[rev-vdW-DF2//r2SCAN+rVV10] α-quartz SiO₂(0001) (9.7 geminal silanols per nm²) with adsorbed PCl₃, not dissociated, surface concentration 0.70E14 cm-2 (remark: the same calculation in r2SCAN+rVV10 missed its lab check): adsorption energy E_ads (negative = exothermic) = -0.29 eV
[DFT (PBEsol)] Σ = 3 [11̄0] (111̄)//(1̄1̄5) asymmetrical tilt boundary in NaCl-type TaC (remark: not checked against measurements): separation energy = 4.86 J/m^2